{"compound": "hexagonal CdTe(10-10) slab", "system": "film thickness 15.8 Å", "method": "MS2", "remark": "doubtful: it includes the strain energy of another functional's geometry", "surface energy [J/m2]": 0.24}
{"compound": "ordered Sn0.375Si0.125Ge0.5", "space_group": "P-43m, #215", "method": "GFN1-xTB (tight binding)", "volume [Å³/atom]": 26.7}
{"compound": "ZrTi2N3", "space_group": "Immm, #71", "method": "DFT-LDA", "remark": "doubtful: it includes the strain energy of another functional's geometry", "energy of mixing from ZrN and TiN in the Fm-3m structure [meV/atom]": 61.65}
{"compound": "ordered Cd0.5Mg0.5Te", "space_group": "P3m1, #156", "method": "DFT (PBE)", "energy of formation [eV/atom]": -0.66}
{"compound": "rhombohedral BiFeO3", "space_group": "R3c", "system": "Mn substituting for Fe, 1 in 6", "method": "r²SCAN+rVV10", "remark": "doubtful: it includes the strain energy of another functional's geometry", "substitution energy [eV]": -0.89}
{"compound": "HfZrSeS3O2", "system": "arsenic-on-oxygen substitution (As_O) (next to 1 S) in a sheet, doped with 25% arsenic, biaxially strained in-plane by -2%", "method": "HSE06 hybrid DFT", "remark": "doubtful", "net spin moment of the cell [μB]": 0.500, "largest spin moment on one atom [μB]": 0.072}
{"compound": "TiPtSiGe", "space_group": "Pmc2_1, #26", "method": "DFT (PBE)", "lattice constant a [Å]": 3.322, "lattice constant b [Å]": 6.560, "lattice constant c [Å]": 5.985, "density [g/cm³]": 8.750, "mean distance to the nearest neighbour [Å]": 2.523, "shortest distance between two atoms [Å]": 2.443}
{"compound": "InAlO3", "space_group": "C2/m, #12", "method": "DFT (PBE)", "volume [Å³/atom]": 12.2}